First-principles data

MoIr3 in P63/mmc, Mn substituting for Mo, 1 in 6 by LDA => density of states N(E) averaged over approximately EF ± 0.4 eV 0.642 states/eV per atom, spin polarisation of the electronic states near the Fermi level 15.76 %, net spin magnetisation per cell 3.252 Bohr magnetons, largest single-site spin moment (m_max) 2.796 Bohr magnetons
ZrSnPt3Se10 in P3m1, Br substituting for Se (site 7 of 10), 1 in 30 by HSE06+D3(BJ) => density of states N(E) averaged over approximately EF ± 0.4 eV 0.182 states/eV per atom
Al4Ba2CuGa3 in P-4m2, neutral vacant Ba site, supercell size: 30 atoms by HSE06 => density of states N(E) averaged over approximately EF ± 0.4 eV 0.323 states/eV per atom
ordered ScSe0.8S0.2 in I4/m, neutral antisite Sc on the Se sublattice, supercell size: 30 atoms by r²SCAN+rVV10 => density of states N(E) averaged over approximately EF ± 0.4 eV 0.609 states/eV per atom
Co5Fe7Pd2 in P4/mmm, Ir at the Co position (13-fold site), Ir doping level: 20% by LDA => density of states N(E) averaged over approximately EF ± 0.4 eV 1.117 states/eV per atom, spin polarisation of the electronic states near the Fermi level -40.16 %, net spin magnetisation per cell 25.43 Bohr magnetons, largest single-site spin moment (m_max) 2.689 Bohr magnetons
Cu6O8Sc in Fm-3m by PBEsol => density of states N(E) averaged over approximately EF ± 0.4 eV 0.435 states/eV per atom
InNZr3 in Cmcm, neutral vacant Zr site (15-fold site), supercell size: 30 atoms by OFR2 => density of states N(E) averaged over approximately EF ± 0.4 eV 0.646 states/eV per atom
BaCo2Si2 in I4/mmm, Ni at the Si position, 1 out of 10 by PBEsol (remark: doubtful: this method may have relaxed the cell to another structure than the given one) => density of states N(E) averaged over approximately EF ± 0.4 eV 0.694 states/eV per atom